Computed values

LaYCu₂O₄ (P2/m, monoclinic); rSCAN; electron effective mass 0.68 m_e
B2NP (I-42d), +0.5% biaxial strain in the (110) plane; HSE06@PBE; theoretical direct band gap 3.331 eV